Calculated properties

Cs1 Na1 Te1 (P-6m2, No. 187) by vdW-DF3-opt1 -> formation energy per atom -1.00 eV/atom
Al1 As2 Ga2 Sb1 (C222, No. 21) by DFT (PBEsol) -> formation energy per atom 0.00 eV/atom
Bi2 S1 Sc2 Te5 (R3m, No. 160) by HSE06 hybrid DFT (remark: doubtful: it includes the strain energy of another functional's geometry) -> formation energy per atom -0.83 eV/atom
Al3 Ga1 N2 P2 (Cmm2, No. 35) by HSE06 hybrid DFT -> formation energy per atom -0.67 eV/atom
Ag2 Fe2 Se1 Te3 (C2, No. 5) by mBEEF (remark: not the ground state; doubtful: it includes the strain energy of another functional's geometry) -> formation energy per atom -0.07 eV/atom
As1 Ga1 In4 Sb4 (R3m, No. 160) by r2SCAN meta-GGA -> formation energy per atom -0.25 eV/atom
Mo1 Pd1 Ti2 (P4/mmm, No. 123) by HSE06 hybrid DFT -> formation energy per atom -0.48 eV/atom
Co1 Mg1 Mn3 O8 (P63mc, No. 186) by BEEF-vdW (remark: not the ground state) -> formation energy per atom -1.79 eV/atom
Au4 O3 (I41/amd, No. 141) by MACE-MPA-0 (machine-learned potential) -> formation energy per atom -0.08 eV/atom
Mg2NiCu (P4/mmm) by PET-OMat-S (machine-learned potential) -> formation energy per atom -0.12 eV/atom
Cd1 O3 Sn1 (R3c, No. 161) by r2SCAN+D3(BJ) -> formation energy per atom -1.67 eV/atom
Cu1 Sn1 Zr1 (P63/mmc, No. 194) by HSE06 hybrid DFT (remark: doubtful: it includes the strain energy of another functional's geometry) -> formation energy per atom -0.47 eV/atom
Sn2GeSi (Pmm2) by HSE06 hybrid DFT (remark: doubtful: it includes the strain energy of another functional's geometry) -> formation energy per atom 0.13 eV/atom
In2SnTe2S3 (P1) by HSE06 hybrid DFT (remark: doubtful: it includes the strain energy of another functional's geometry) -> formation energy per atom -0.38 eV/atom
Ag1 C1 Mn1 Sc2 (P4/mmm, No. 123) by WC (remark: doubtful: it includes the strain energy of another functional's geometry) -> formation energy per atom -0.39 eV/atom
CaMg2PAs (P3m1) by DFT-LDA -> formation energy per atom -1.00 eV/atom
Nb1 Pt4 (I4/m, No. 87) by MS0 (remark: doubtful: it includes the strain energy of another functional's geometry) -> formation energy per atom -0.57 eV/atom
Ga2 Ir3 Zn1 (P4/mmm, No. 123) by HSE06 hybrid DFT -> formation energy per atom -0.55 eV/atom
Ga3 Ge3 Lu1 O14 Si1 (C2/m, No. 12) by WC (remark: doubtful: it includes the strain energy of another functional's geometry) -> formation energy per atom -2.02 eV/atom
C1 Ge3 Pb3 Sn1 (P3m1, No. 156) by HSE06 hybrid DFT -> formation energy per atom 0.69 eV/atom
S1 Se3 Ta4 Zr4 (I4mm, No. 107) by MACE-MPA-0 (machine-learned potential) (remark: doubtful: it includes the strain energy of another functional's geometry) -> formation energy per atom -0.85 eV/atom
Ca1 Pd5 Si1 (P4/mmm, No. 123) by SevenNet-l3i5 (machine-learned potential) -> formation energy per atom -0.62 eV/atom
Ca5 Mg1 S1 Se5 (Cm, No. 8) by SevenNet-0 (machine-learned potential) -> formation energy per atom -1.90 eV/atom
Au1 Ga2 In1 (P4/mmm, No. 123) by vdW-DF2 (remark: doubtful: it relaxed to a cell whose proportions differ from the given one's by over 8%) -> formation energy per atom -0.07 eV/atom
C2 Hf1 Sc3 Sn2 (P3m1, No. 156) by mBEEF -> formation energy per atom -0.80 eV/atom
Ni2Al3 (P63/mmc) by rMS-RPBEl -> formation energy per atom -0.33 eV/atom; vs experiment: Ni2Al3 (P-3m1): formation enthalpy -282.42 kJ/mol, or -0.58542 eV/atom (298 K)
ordered GaAs0.25Sb0.75 (Pmm2, No. 25) by r2SCAN meta-GGA -> formation energy per atom -0.27 eV/atom
Cs2 O5 Se2 (P1, No. 1) by SevenNet-l3i5 (machine-learned potential) -> formation energy per atom -1.27 eV/atom
Ga5P2AsSb2 (R3m) by r2SCAN meta-GGA -> formation energy per atom -0.32 eV/atom
SrCaPb2O6 (Pmc21) by r2SCAN+rVV10 (remark: doubtful: it includes the strain energy of another functional's geometry) -> formation energy per atom -2.01 eV/atom
ZnCu2GeTeSe3 (Cm) by PET-OMat-S+D3(BJ) (machine-learned potential) -> formation energy per atom -0.25 eV/atom
Br3 Cs1 Sr1 (Pnma, No. 62) by r2SCAN meta-GGA -> formation energy per atom -2.40 eV/atom